Simulation summary

cubic perovskite BaBiO3 by r2SCAN+rVV10 → density ρ 7.93 g cm⁻³, decomposition energy (negative if stable) 28 meV per atom, energy of cohesion 4.71 eV/atom, density of states at the Fermi level 0.16 per eV per atom [measured: BaBiO3 (orthorhombic): density = 7.88 g/cm³]
tetragonal Ta5Ge3 in I4/mcm, interstitial F by r²SCAN → binding energy of a single interstitial F atom 0.75 eV, partial atomic volume of a single added F atom 11.7 Å^3, difference in total cell magnetic moment (with minus without one interstitial F atom) 0.00 Bohr magnetons
triclinic BaV4O10 in P-1 by r2SCAN+U → density ρ 4.12 g cm⁻³, decomposition energy (negative if stable) 16 meV per atom
trigonal RbAl2Ge2 in P-3m1 by r²SCAN → formation energy -0.14 eV/atom
tetragonal Pd2Au in I4/mmm by r²SCAN → bulk modulus K 175 GPa
tetragonal BaTiN2 in P4/nmm by r²SCAN → formation energy -1.53 eV/atom
orthorhombic ScSbS3 in Pnma, atoms: as cut by G₀W₀@r2SCAN → calculated QP gap at the G0W0 level 2.32 eV
tetragonal MnCo5Ga4 in P4/mmm, (110) surface plane by BEEF-vdW, on RPBE's structures → O adsorption energy (BEEF-vdW) -0.72 eV
tetragonal ZnBeTe2 in I-42d by DD-RSH-CAM with spin-orbit coupling → calculated DD-RSH-CAM minimum direct gap minus fundamental gap 0.00 eV
orthorhombic BiAlSe3 in Cmc21 by r2SCAN+rVV10 → acceptor ionisation energy in the hydrogen-like model 74.6 meV, orbit radius of an acceptor-bound hole in the hydrogenic model 6.5 angstrom, shallow-donor binding energy in the hydrogenic effective-mass approximation 77.2 meV, hydrogenic donor radius 5.7 angstrom, static relative permittivity ε_r screening a point charge 15.3
monoclinic Ag2Al2Te3Se in C2 by HSE → calculated minimum direct band gap 2.07 eV, calculated E_gap with SO coupling 1.91 eV
monoclinic V5S8 in C2/m by r2SCAN+rVV10 → total magnetic moment per atom 0.00 Bohr magnetons per atom
trigonal Sc3GeTe2 in P-3m1 by r2SCAN+rVV10 → density ρ 5.37 g cm⁻³, decomposition energy (negative if stable) 35 meV per atom, energy of cohesion 4.87 eV/atom, density of states at the Fermi level 0.39 per eV per atom
tetragonal Fe4Ni5 in P4/mmm, (211) surface plane by r²SCAN → E_vac − E_F 4.32 eV
orthorhombic MnB4 in Pnnm, (101) surface plane by RPBE (remark: on (101), next to B and Mn) → dissociative adsorption barrier of gas-phase N2 (RPBE) 1.83 eV, DFT-RPBE transition state energy for dissociative chemisorption of N2 1.827 eV
tetragonal Sr2CaTi3O9 in P4/mmm, (001) surface plane by r²SCAN → surface energy 1.21 J m-2